DFT results

According to PBEsol, NiCo2HfO6 (space group R3) has an a of 4.978 angstrom, a c of 13.30 angstrom, a density of 7.873 g/cm^3, an average nearest-neighbor distance of 1.923 angstrom, a minimum first-shell coordination distance d_min of Co of 1.899 angstrom and a distance from Co to its farthest first-shell neighbor of 1.984 angstrom.
At the HSE06 level, Ag3InP2O8 (space group No. 12) shows an a of 8.761 angstrom, a lattice parameter b of 5.550 angstrom, a c of 7.397 angstrom, a density of 5.819 g/cm^3, an average nearest-neighbor distance of 1.734 angstrom and an angle β between the conventional lattice vectors a and c of 94.41 °.